Computed values

* monoclinic zirconia, Si_Zr-Ti_Zr associate, charge +1, spin 1/2, about C1 symmetry, nucleus: O with 3 Zr at 2.03 to 2.21 Å, 2.79 Å from the atom with the most spin: HSE06 hybrid DFT (remark: a lower, rearranged state exists) net p spin on the atom (in its PAW sphere) 0.020 electrons